First-principles data

Crystal, Space group, Method, Remark, Result
"P-4m2 AlGaAs2(100) [zincblende (110)] on Fd-3m La2Zr2O7(110), fit 2", -, r2SCAN+rVV10, -, separation work 1.10 J/m²; shortest interfacial contact distance 1.79 Å; interface dipole potential 1.93 eV
R-3m Sb(0001) on P-3m1 CaMg2Bi2(0001), -, r2SCAN+rVV10 with HSE06 band edges, this method failed a lab check: a barrier's change between two metals on one substrate, Schottky barrier Φn 1.04 eV
tetragonal AlGaAg2S4, "I-4, #82", r2SCAN meta-GGA, -, r2SCAN electronic dielectric constant 5.71
sulvanite-type Cu3TaTe4 (110)/tetragonal CuGaS2 (101) stack, -, r2SCAN+rVV10 with HSE06 band edges, -, valence-band edge of Cu3TaTe4 above that of CuGaS2 0.223 eV; conduction-band edge of Cu3TaTe4 above that of CuGaS2 -0.328 eV
"Fm-3m ZrN(100) on Pmc21 AlGaN2(110) [wurtzite (10-10)], fit 2", -, r2SCAN+rVV10 with HSE06 band edges, this method failed a lab check: a barrier's change between two metals on one substrate, Schottky barrier Φn 1.55 eV; Schottky barrier Φp 2.84 eV
orthorhombic InSbS3 (001) grown on tetragonal SrTiN2 (001), -, r2SCAN+rVV10, -, separation work 0.385 J/m²; shortest interfacial contact distance 2.89 Å; interface dipole potential 1.42 eV
"antifluorite K2Te (110)/cuprite Cu2O (110) stack, fit 2", -, r2SCAN+rVV10 with HSE06 band edges, -, valence-band edge of K2Te above that of Cu2O -0.855 eV; conduction-band edge of K2Te above that of Cu2O -0.0261 eV
BiTeCl/MoSi2N4 bilayer, -, HSE06 with r2SCAN's spin-orbit shift, -, calculated Eg(MoSi2N4) 2.40 eV; calculated Eg(BiTeCl) 1.54 eV
cubic CdF2 (111) grown on α-CaF2 (111), -, r2SCAN+rVV10, -, separation work 1.25 J/m²; shortest interfacial contact distance 2.32 Å; interface dipole potential 0.195 eV
cubic pyrochlore Ca2Ta2O7 (110) grown on rhombohedral LaAlO3 (11-20), -, r2SCAN+rVV10, -, separation work 1.06 J/m²; shortest interfacial contact distance 1.95 Å; interface dipole potential 0.301 eV
cubic PbS (100)/tetragonal K2UO4 (001) stack, -, r2SCAN+rVV10 with HSE06 band edges, -, valence-band edge of PbS above that of K2UO4 1.74 eV; conduction-band edge of PbS above that of K2UO4 -1.10 eV
cubic SrZrO3 (100) grown on rhombohedral Sb2TeSe2 (0001), -, r2SCAN+rVV10, -, separation work 0.399 J/m²; shortest interfacial contact distance 3.22 Å